Simulation summary

Compound & Symmetry & System & Method & Remark & Formation energy E$_{f}$ [eV] \\
\hline
triclinic V$_{5}$O$_{12}$ & P1 & neutral Li interstitial defect (Li$_\text{i}$), in the oxygen-rich limit, using a cell of 34 atoms & WC & doubtful: it includes the strain energy of another functional's geometry & -3.28 \\
tetragonal SrMg$_{2}$Ir$_{4}$Si$_{4}$ & I$\bar{4}$2m & neutral Mg vacancy (VMg), 33-atom cell, μ$_{i}$ = μ$_{i}$(pure element) & GGA-PBEsol & - & 2.14 \\
monoclinic Pt$_{5}$Ge & C2/m & neutral Pt vacancy (VPt) (next to 2 Ge and 10 Pt), in the platinum-rich limit, using a cell of 36 atoms & r²SCAN & - & 0.62 \\
tetragonal SrGa$_{6}$ & P4/mmm & neutral Sr self-interstitial (Sr$_\text{i}$), in the strontium-rich limit, using a cell of 28 atoms & WC & doubtful: it includes the strain energy of another functional's geometry & 2.91 \\
Rb2KPdF6 & I4/m & neutral Rb vacancy, 30-atom cell, from the pure elements & PET-MAD-S 1.6 (machine-learned potential) & - & 3.58 \\
trigonal mercury dibromide & P$\bar{3}$m1 & neutral Br self-interstitial (Br$_\text{i}$), in the bromine-rich limit, using a cell of 27 atoms & HSE06+D3(BJ) & doubtful: it includes the strain energy of another functional's geometry & 1.38 \\
orthorhombic TaNbMo$_{2}$S$_{8}$ & Pmm2 & neutral Mo vacancy (VMo) (site 1 of 2), 24-atom cell, μ$_{i}$ = μ$_{i}$(pure element) & OFR2 & doubtful: it includes the strain energy of another functional's geometry & 6.47 \\
rhombohedral RbScIn$_{2}$Cl$_{6}$ & R3 & neutral Sc antisite on the In site (ScIn) (site 2 of 2), 40-atom cell, μ$_{i}$ = μ$_{i}$(pure element) & LDA & doubtful: it includes the strain energy of another functional's geometry & -1.18 \\